First-principles data

- β-Si3N4(0001) surface with 6.0 NH2 and 6.0 NH groups per nm², C atom (bonded to O and 2 C, and to N of the surface) of intact adsorbed hexafluoroacetylacetone (enol), adsorbate coverage of 0.67 per nm²: r2SCAN+rVV10 (remark: at best metastable, as a reacted form is lower) C-O bond distance 1.37 Å, length of the shortest carbon–carbon bond 1.49 Å, max. C-C bond distance 1.55 Å, r(C_ads–N_surf) 1.55 Å, Δz above the uppermost heavy atom of the adsorbate-free surface 1.4 Å
- Si(100)-(2×1):F with F–Si–Si–F dimers, C atom (in CO; bonded to O, and to 2 Si of the surface) of reacted CO (inserted into a surface Si-Si bond), adsorbate coverage of 0.85 per nm²: r2SCAN+rVV10 (remark: other products may be lower) C-O bond distance 1.21 Å, r(C_ads–Si_surf) 1.95 Å, Δz above the uppermost heavy atom of the adsorbate-free surface -0.5 Å
- α-quartz SiO2 in P3221, C on Si's site next to interstitial K, charge 0, C1 symmetry: PBEsol at r2SCAN's lattice smallest bond length r(C–O) at the defect centre 1.323 Å
- clean NiSi(010) slab (Miller indices referred to the Pnma cell with b shortest), C atom (bonded to O and Co, and to Ni of the surface) of intact adsorbed CoCp(CO)2, adsorbate coverage of 0.89 per nm²: r2SCAN+rVV10 (remark: the thin slab distorts; the surface is metastable, as it has a lower form; partly dissociated, with a bond stretched by over 18%; a bond of the surface opens) C-O bond distance 1.16 Å, C-Co bond distance 1.91 Å, r(C_ads–Ni_surf) 1.90 Å, Δz above the uppermost heavy atom of the adsorbate-free surface 1.9 Å
- p(2×2)-O/Ir(111) (0.25 ML, fcc hollow), C atom (in C10H10Co2O4; bonded to O and Co, and to Ir of the surface) of reacted dicobalt hexacarbonyl tert-butylacetylene (split into C10H10Co2O4 (on Ir), CO (on Ir and O) and CO2 (with O from the slab, with no bond to the surface)), adsorbate coverage of 0.98 per nm²: r2SCAN+rVV10 (remark: other products may be lower) C-O bond distance 1.18 Å, C-Co bond distance 1.95 Å, r(C_ads–Ir_surf) 1.97 Å, Δz above the uppermost heavy atom of the adsorbate-free surface 0.7 Å
- (-111)-oriented monoclinic HfO2 after surface hydroxylation (2.3 × 10¹⁴ terminal and 2.3 × 10¹⁴ bridging OH groups/cm²), C atom (bonded to O and 2 C) of intact adsorbed hexafluoroacetylacetone (enol), adsorbate coverage of 0.76 per nm²: r2SCAN+rVV10 (remark: at best metastable, as a reacted form is lower; a bond of the surface opens) C-O bond distance 1.30 Å, length of the shortest carbon–carbon bond 1.35 Å, max. C-C bond distance 1.52 Å, Δz above the uppermost heavy atom of the adsorbate-free surface 0.9 Å
- bare Ru(0001) slab, C atom (in CO; bonded to O, and to Ru of the surface) of the adsorbed product of the step Ni(CO)4 → Ni(CO)3* + CO*, adsorbate coverage of 0.99 per nm²: r2SCAN+rVV10 (remark: the product may have lower forms) C-O bond distance 1.15 Å, r(C_ads–Ru_surf) 1.88 Å, Δz above the uppermost heavy atom of the adsorbate-free surface 2.0 Å
- monoclinic Ga2O3, interstitial C, defect charge 0, O site with CN = 3, C1 point symmetry: RPBE at r2SCAN's lattice d(C–O) at the defect 1.263 Å
- bare Cu(111), C atom (in C5MoO5; bonded to O and Mo; one of 3 alike) of the adsorbed product of the step Mo(CO)6 → Mo(CO)5* + CO*, coverage 1.14 per nm²: r2SCAN+rVV10 (remark: the product may have lower forms) C-O bond distance 1.15 Å, C-Mo bond distance 2.05 Å, Δz above the uppermost heavy atom of the adsorbate-free surface 2.5 Å
- bare W(110) slab, C atom (bonded to O and 2 C, and to 2 W of the surface) of intact adsorbed acetylacetone (enol), adsorbate coverage of 0.88 per nm²: r2SCAN+rVV10 C-O bond distance 1.46 Å, length of the shortest carbon–carbon bond 1.47 Å, max. C-C bond distance 1.50 Å, minimum C–W bond distance to the substrate 2.38 Å, longest C–W bond length to the surface 2.53 Å, Δz above the uppermost heavy atom of the adsorbate-free surface 2.0 Å
- clean NiAl(110) surface, C atom (in CO; bonded to O, and to Ni of the surface) of reacted CO2 (split into O (on Al and Ni) and CO (on Ni)), adsorbate coverage of 1.08 per nm²: r2SCAN+rVV10 (remark: other products may be lower) C-O bond distance 1.15 Å, r(C_ads–Ni_surf) 1.76 Å, Δz above the uppermost heavy atom of the adsorbate-free surface 1.7 Å
- clean MgO(100) surface, C atom (bonded to O and 2 C; one of 2 alike) of intact adsorbed acetylacetone (enol), adsorbate coverage of 0.71 per nm²: r2SCAN+rVV10 (remark: at best metastable, as a reacted form is lower) C-O bond distance 1.26 Å, length of the shortest carbon–carbon bond 1.42 Å, max. C-C bond distance 1.49 Å, Δz above the uppermost heavy atom of the adsorbate-free surface 3.0 Å
- gaseous tris(tert-butoxo)bismuth (Bi(OtBu)3), C atom (bonded to O and 3 C; one of 3 alike), isolated-molecule calculation: r2SCAN+rVV10 C-O bond distance 1.44 Å, r(C-C) 1.53 Å
- bare Mo(110) slab, C atom (in C8H10O2Ru; bonded to O and Ru, and to 3 Mo of the surface; one of 2 alike) of the adsorbed product of the step Ru(dmbd)(CO)3 → Ru(dmbd)(CO)2* + CO* (dmbd = 2,3-dimethylbutadiene), adsorbate coverage of 0.89 per nm²: r2SCAN+rVV10 (remark: the product may have lower forms) C-O bond distance 1.34 Å, C-Ru bond distance 2.03 Å, minimum C–Mo bond distance to the substrate 2.17 Å, longest C–Mo bond length to the surface 2.31 Å, Δz above the uppermost heavy atom of the adsorbate-free surface 1.4 Å
- amorphous InGaZnO4 with 6.9 OH groups/nm², C atom (bonded to O, and to O and Ga of the surface) of intact adsorbed CO, adsorbate coverage of 0.86 per nm²: r2SCAN+rVV10 (remark: one small patch, and a learned potential made the glass; the surface is metastable, as it has a lower form; at best metastable, as a reacted form is lower; a bond of the surface opens) C-O bond distance 1.20 Å, r(C_ads–O_surf) 1.36 Å, r(C_ads–Ga_surf) 2.00 Å, Δz above the uppermost heavy atom of the adsorbate-free surface -1.4 Å
- monoclinic ZrO2 in P21/c, C on O's site next to Cl on O's site, charge +3, at a 3-fold site of O, C1 symmetry: PBEsol at r2SCAN's lattice smallest bond length r(C–O) at the defect centre 1.428 Å
- bare Co(0001), C atom (in C5MoO5; bonded to O and Mo, and to Co of the surface) of reacted Mo(CO)6 (split into C5MoO5 (on Co) and CO (on Co)), coverage 1.19 per nm²: r2SCAN+rVV10 (remark: other products may be lower) C-O bond distance 1.20 Å, C-Mo bond distance 1.95 Å, r(C_ads–Co_surf) 2.30 Å, Δz above the uppermost heavy atom of the adsorbate-free surface 2.0 Å
- α-Al2O3, C-La pair (C(O)–La(Al)), q = 0, point group C1: r2SCAN d(C–O) at the defect 1.718 Å, total spin moment m_spin 0 μ_B
- clean RuAl(110) surface, C atom (in C5MoO5; bonded to O and Mo; one of 2 alike) of reacted Mo(CO)6 (split into C5MoO5 (on Al and Ru) and CO (on Al and Ru)), adsorbate coverage of 1.00 per nm²: r2SCAN+rVV10 (remark: other products may be lower) C-O bond distance 1.14 Å, C-Mo bond distance 2.07 Å, Δz above the uppermost heavy atom of the adsorbate-free surface 3.4 Å
- Si0.5Ge0.5(100) with Si–OH and Ge–H on every dimer, alternating sides along the dimer row, C atom (in C5H8O2; bonded to O and 2 C, and to Ge of the surface) of reacted acetylacetone (enol) (inserted into a surface Ge-Si bond), adsorbate coverage of 0.82 per nm²: r2SCAN+rVV10 (remark: one random arrangement of the alloy; other products may be lower) C-O bond distance 1.44 Å, length of the shortest carbon–carbon bond 1.50 Å, max. C-C bond distance 1.52 Å, r(C_ads–Ge_surf) 2.04 Å, Δz above the uppermost heavy atom of the adsorbate-free surface 0.2 Å
- bare Rh(111) slab, C atom (bonded to O and Co, and to Rh of the surface; one of 2 alike) of intact adsorbed CoCp(CO)2, adsorbate coverage of 1.01 per nm²: r2SCAN+rVV10 (remark: at best metastable, as a reacted form is lower) C-O bond distance 1.18 Å, C-Co bond distance 1.96 Å, r(C_ads–Rh_surf) 1.91 Å, Δz above the uppermost heavy atom of the adsorbate-free surface 2.1 Å
- bixbyite In2O3 in Ia-3, C-Mo pair (C(O)–Mo(In)), q = +3, point group C1: PBEsol at r2SCAN's lattice d(C–O) at the defect 1.329 Å
- clean C54-TiSi2(001) slab, C atom (in CO; bonded to O, and to 2 Si and Ti of the surface) of reacted CoCp(CO)2 (split into C5H5Co (on Si and Ti), CO (on Ti) and CO (on Si and Ti)), adsorbate coverage of 0.64 per nm²: r2SCAN+rVV10 (remark: the thin slab distorts; the surface is metastable, as it has a lower form; other products may be lower) C-O bond distance 1.30 Å, minimum C–Si bond distance to the substrate 1.89 Å, longest C–Si bond length to the surface 1.93 Å, r(C_ads–Ti_surf) 2.12 Å, Δz above the uppermost heavy atom of the adsorbate-free surface 1.2 Å